B19 NbPt by PBEsol+DMFT => largest local d moment surviving at long times in the paramagnet 0.188 μ_B, largest instantaneous d-shell moment m_inst 1.743 μ_B, quasiparticle mass enhancement 1.128
CaAl2 [R-3m], on the lattice of CaSn2 by r2SCAN => average distance from each atom to its closest neighbor 2.853 Å, average Al-site bond length (7 nearest neighbors) 3.100 Å
orthorhombic CTe2 [Pbcn], at 1.5 GPa by LDA => harmonic average of the effective mass of holes over crystal directions 0.219 m_0
ScGaN2 [Cm] by LAK => ΔHf -1.09 eV atom⁻¹
trigonal RuRh3Co2 [P3m1] by LDA => net magnetization 0.53 μB per atom
rhombohedral BaLi4As2 [R-3m], on the lattice of BaLi4Sb2 by r2SCAN+rVV10 => calculated minimum direct band gap 1.355 eV
hexagonal Fe6AlSi [P-6m2] by MS2 => net magnetization 1.59 μB per atom [observed: Fe3Al0.5Si0.5 (alloy): saturation moment per atom = 1.38 μB (10 K, spontaneous magnetisation, vibrating sample magnetometer)]
Al3As2Sb [Immm] by r2SCAN+SOC => average volume per atom 20.0 Å^3/atom
C4H20B4Br2N2O6 [P-1], at 3 GPa by HISS+SOC (remark: doubtful) => harmonic average of the effective mass of holes over crystal directions 3.743 m_0
rorisite (CaFCl) [P4/nmm], +2.4% biaxial strain in the (001) plane, other dimensions held by PBEsol => strain energy Es 8.000 meV per atom, average in-plane stress (tensile positive) 3.019 GPa
tetragonal Sr2IrO4 [I4/mmm], at 15 GPa by rev-vdW-DF2 => N(E) within ~0.2 eV of EF 0.467 states/eV per atom
tetragonal Pt4Pd5 [I4/mmm] by r2SCAN => N(E) within ~0.2 eV of EF 1.351 states/eV per atom